{"compound": "monoclinic ReO2", "space_group": "P21/c", "method": "DFT-r2SCAN", "density of states at the Fermi energy including spin-orbit interaction [per eV per atom]": 0.13}
{"compound": "La4ScTe7", "space_group": "Cm, monoclinic", "method": "r2SCAN+rVV10", "density of states at the Fermi energy including spin-orbit interaction [per eV per atom]": 0.19}
{"compound": "Ni3Ir2Cu", "space_group": "Fddd, orthorhombic", "method": "DFT-r2SCAN", "density of states at the Fermi energy including spin-orbit interaction [per eV per atom]": 0.98, "cohesive energy including spin-orbit coupling [eV per atom]": 5.03}
{"compound": "TbIrSi", "space_group": "Pnma, orthorhombic", "method": "DFT-r2SCAN", "density of states at the Fermi energy including spin-orbit interaction [per eV per atom]": 0.36}
{"compound": "Ca3Mg2Pt3In", "space_group": "Amm2, orthorhombic", "method": "DFT-r2SCAN", "density of states at the Fermi energy including spin-orbit interaction [per eV per atom]": 0.41}
{"compound": "La2Pt3CuAs4", "space_group": "P-4m2, tetragonal", "method": "DFT-r2SCAN", "density of states at the Fermi energy including spin-orbit interaction [per eV per atom]": 0.26}
{"compound": "Ni6PdPt2", "space_group": "P4_2/mnm, tetragonal", "method": "DFT-r2SCAN", "density of states at the Fermi energy including spin-orbit interaction [per eV per atom]": 1.01}
{"compound": "PaBe13", "space_group": "Fm-3c, cubic", "method": "DFT-r2SCAN", "density of states at the Fermi energy including spin-orbit interaction [per eV per atom]": 0.31}